Computed values

formula; space group; functional; remark; mixing energy relative to CoPd₃Ni₃ and CoAu₃Ni₃ in the Imm2 structure [meV atom⁻¹]
CoPdAu2Ni3; Imm2; HISS; doubtful: it includes the strain energy of another functional's geometry; -6.303